Simulation summary

AuTlCl2 [No. 205], no spin by r2SCAN => calculated smallest valence-to-conduction band separation at the same k-point 3.67 eV
Co7NiCu2 [R-3m] by r2SCAN (remark: the magnetic order is undecided) => largest atom-resolved magnetic moment 1.95 μ_B, μ_0M_s 1.41 T, abs(P(EF)) 55 %, energy by which FM order is favored over the best competing order 2 meV per magnetic atom
Ru7Sc4Ge6 [No. 229] by r2SCAN => mass density 8.24 g/cm^3, energy relative to the most stable decomposition products 12 meV/atom, atomization energy per atom 5.56 eV per atom, DOS(EF) 0.67 per eV per atom
Hf2Tl5F13 [No. 10] by PBE => ΔHf -2.78 eV per atom
Mo2RbBr4Cl3 [No. 5] by r²SCAN+U => ΔHf -1.26 eV per atom
Mn2TeO6 [P21212] by r²SCAN+U => magnetic moment per atom 0.89 Bohr magnetons per atom
Tm2HfO4Br2 [Ccce] by PBE => volume per atom 18.8 Å³/atom
HfRa2O4 [No. 139] by DD-r²SCANH with spin-orbit coupling => calculated bandgap energy 5.71 eV
orthorhombic sodium tantalate [No. 62] by HSE06 => magnetic moment per atom 0.00 Bohr magnetons per atom
IrBiCa2O6 [No. 148] by r2SCAN => ΔHf -1.89 eV per atom
RuNiBaAs2 [No. 129] by r2SCAN => ΔHf -0.77 eV per atom
Sn4ZnCs2 [No. 5] by PBE => ΔHf -0.20 eV per atom
TaEu2O2N2 [No. 139] by r²SCAN+rVV10 => largest atom-resolved magnetic moment 6.33 μ_B, μ_0M_s 1.53 T, abs(P(EF)) 100 %, energy by which FM order is favored over the best competing order 6 meV per magnetic atom
IrSr3N [No. 63], no spin by r2SCAN => ΔHf -0.34 eV per atom
CsBa2TaNb2O8S2 [P4/mmm] by PBE => mass density 5.60 g/cm^3, energy relative to the most stable decomposition products 62 meV/atom, atomization energy per atom 6.12 eV per atom
thallium nitrite [No. 38] by HSE06+D3 => volume per atom 18.6 Å³/atom
Ni4BaSe6 [No. 12] by r2SCAN => elastic shear modulus 15 GPa, E 40 GPa
HgBaO2 [No. 182] by r2SCAN => magnetic moment per atom 0.00 Bohr magnetons per atom
ZrCu2 [I4/mmm] by r2SCAN => ΔHf -0.11 eV per atom
indium antimonide [No. 63] by r2SCAN => ΔHf -0.07 eV per atom; vs measured: InSb (F-43m): formation enthalpy -30.5 kJ/mol (298.15 K)
Co3OF4 [No. 44] by r²SCAN+U => energy by which FM order is favored over the best competing order -27 meV per magnetic atom
Rb2PbCrBr6 [P-1] by r²SCAN+rVV10 => largest atom-resolved magnetic moment 3.52 μ_B, μ_0M_s 0.00 T, energy by which FM order is favored over the best competing order -3 meV per magnetic atom
TcMoCl7 [No. 12] by r²SCAN+U => mass density 3.10 g/cm^3, energy relative to the most stable decomposition products 2 meV/atom
ZnNa2GeSe4 [No. 82] by r²SCAN+rVV10 => mass density 4.04 g/cm^3, energy relative to the most stable decomposition products 20 meV/atom, atomization energy per atom 3.21 eV per atom
VMnRh2 [Fm-3m] by PBE => volume per atom 13.9 Å³/atom
CaLiC2N [No. 1] by PET-MAD, harmonic (on a structure that the potential relaxed and DFT didn't) => MLIP-predicted lowest ω_opt(Γ) (< 0 if imaginary) 167 1/cm, ω_max(Γ) (MLIP, no LO-TO splitting) 1883 1/cm, lowest cell-doubling zone-boundary phonon frequency (MLIP, imaginary modes shown as negative) -7 1/cm, maximum phonon frequency (machine-learning potential) 1967 1/cm
Be2BP2 [No. 10] by r2SCAN => ΔHf -0.03 eV per atom
Ir3Os3Ta2 [No. 194] by PBE => volume per atom 15.1 Å³/atom
Mn2Co4AlSi [P4/mmm] by r2SCAN => ΔHf -0.44 eV per atom
Cr2NaO4 [No. 11] by r²SCAN+rVV10 => volume per atom 11.4 Å³/atom
CaLi2 [No. 191] by PBE => mass density 1.03 g/cm^3, energy relative to the most stable decomposition products 67 meV/atom, atomization energy per atom 1.66 eV per atom, DOS(EF) 0.69 per eV per atom
MnRbCl4 [No. 38] by r²SCAN+U+rVV10 => ΔHf -1.58 eV per atom